DFT results

An O atom (bonded to 4 In at 2.14 to 2.28 Å) (the higher in coupling of 2 such) in amorphous In2O3 (defect-free, quenched sample 3) was studied in r²SCAN with semicore states (remark: such values missed their lab check; a learned potential made the glass; the sign means little, as η is near 1), where its ¹⁷O quadrupolar coupling constant C_Q equals 1.89 MHz. An O atom (neighbours Zn at 1.97 Å (which has 4 O), In at 2.03 Å (4 O), In at 2.15 Å (6 O)) in amorphous InGaZnO4 of low density (4.75 g/cm³) (defect-free, quenched sample 3, 1 eV broadening, energy scale calibrated to ZnO's measured peak) was studied in r²SCAN with half a core hole (remark: not checked against measurements; a learned potential made the glass), where its oxygen K-edge photoabsorption cross section at peak 1 of 3 equals 0.70 Mb, its O K-edge absorption cross section at the 2nd of 3 peaks equals 1.01 Mb and its O K-edge XAS peak height (absolute cross section, 3rd of 3 peaks) equals 0.47 Mb. Within r²SCAN+rVV10, monoclinic (P21/c) HfO2 with Sr on 3.12% of the cation sites and compensating vacancies on 1.56% of the O sites (clamped to the polar phase's (001) plane at +1% biaxial strain, in its own lowest orientation, one quasi-random Hf31SrO63 cell) (remark: not checked against measurements) is found to have a total energy difference with respect to the Pca2_1 ferroelectric film of -29.7 meV per formula unit. Within DFT (PBEsol), the band of the O-H stretch of OH bonded to Si (2 modes per cell) at the reacting site before the step Hf-O-H* + ZrCl4 → Hf-O-ZrCl3* + HCl (earlier: HfCl4 binds at O-H and loses Cl as HCl, then H2O replaces the grafted group's Cl with OH, releasing HCl (three times)) on hydroxylated α-cristobalite SiO2(101) (single silanols, 4.9 OH/nm²) (slab model with a cell area of 1.6 nm²) (remark: such values missed their lab check in r2SCAN+rVV10) is found to have an intensity-weighted band center in the harmonic approximation of 3638 1/cm. the gas-phase reaction Mg(NEtMe)2 → Mg(NEtMe) + NEtMe was studied in a collision-limit estimate on ωB97M-V//PBE0-D3(BJ) (remark: not checked against measurements), where its upper limit of log10 k∞ (k∞ in s⁻¹) at 200 °C equals -12.9, its upper limit of log10 k∞ (k∞ in s⁻¹) at 300 °C equals -7.2 and its upper limit of log10 k∞ (k∞ in s⁻¹) at 400 °C equals -3.2. Within DFT (r2SCAN), body-centered tetragonal In (remark: not checked against measurements) is found to have a ballistic conductance per unit area across the (001) plane of 1.08 ×10¹⁵ S/m², a ballistic conductance per unit area across the (100) plane of 0.965 ×10¹⁵ S/m², a ballistic conductance per unit area across the (110) plane of 1.04 ×10¹⁵ S/m², a ballistic conductance per unit area across the (101) plane of 1.02 ×10¹⁵ S/m², a ballistic conductance per unit area across the (111) plane of 1.02 ×10¹⁵ S/m² and a direction-averaged specific Sharvin conductance of 1.02 ×10¹⁵ S/m². SiMe2(NMe2)2 adsorbed on amorphous HfO2 with 6.7 OH per nm² (coverage 0.84 per nm², intact) was studied in RPBE-D3//r²SCAN+rVV10 (remark: not checked against measurements; one small patch, and a learned potential made the glass), where its energy of adsorption, negative when adsorption is favorable equals -1.13 eV. Within DD-r²SCAN, the aluminum–carbon complex (Al_Hf–C_O) in ordered Hf0.5Zr0.5O2 in Pc, #7 (ordered phase of the alloy, minimum-energy defect configuration at each q) (remark: the pair may not be bound; its two charges lie on unlike sites or axes; not checked against measurements) is found to have a trap level Et − Ev (-3/0) of 3.99 eV, a d(ET − EV)/dp, 0/-3 level of 7 meV/GPa and a rate of change with pressure of EC − ET for the (0/-3) level of 7 meV/GPa. Within PBE0-D3(BJ)//ωB97X-D3(BJ), the gas-phase dissociative ionization e⁻ + SiMe2F → SiMeF⁺ + CH3 + 2 e⁻ (remark: not checked against measurements) is found to have an Eth (thermochemical, 0 K) of 11.13 eV. Within DFT (PBEsol), the band of the rock of SiH3 bonded to Ge (2 modes per cell) at the reacting site after the step SiH4(g) → SiH3* + H* (at neighbouring atoms of two dimers in one row (bare Si and bare Ge)) on bare Si(001)-2×1 (slab model with a cell area of 2.4 nm²) (remark: the product may have lower forms) is found to have an intensity-weighted band center in the harmonic approximation of 481 1/cm. Within rev-vdW-DF2//r²SCAN+rVV10, the reaction Ru(tmm)(CO)3 → Ru(tmm)(CO)2* + CO* (Ru(tmm)(CO)3 = tricarbonyl(trimethylenemethane)ruthenium) at a full inhibitor layer of hexafluoroacetylacetone (enol) (bound by Hhfac → C5HO2F6* + ½ H2; 2.8 per nm²), less one molecule per cell, on pristine (100) surface of TiN (1.78 nm² periodic slab model) (remark: not checked against measurements; its electronic state is in doubt; the inhibitors move aside, over an unknown barrier) is found to have a transition-state energy relative to the separated reactants of 1.20 eV, an activation energy from the adsorbed state of 1.61 eV, a transition-state energy difference between the inhibited and uninhibited surfaces (inhibited − uninhibited, each at its best site) of 1.50 eV and a final-state energy with products adsorbed, relative to reactants at infinite separation of 0.87 eV. Within scalar-relativistic r²SCAN, an isolated pair of neutral Nb and Tc atoms (lowest electronic state found, positive if the Tc end is positive) is found to have a dipole moment μ at an interatomic distance of 0.3 Å of 0.43 D, a dipole moment μ at an interatomic distance of 0.35 Å of 1.89 D, a dipole moment μ at an interatomic distance of 0.4 Å of 0.36 D, a dipole moment μ at an interatomic distance of 0.45 Å of 0.27 D, a dipole moment μ at an interatomic distance of 0.5 Å of -0.87 D and a dipole moment μ at an interatomic distance of 0.6 Å of -1.91 D.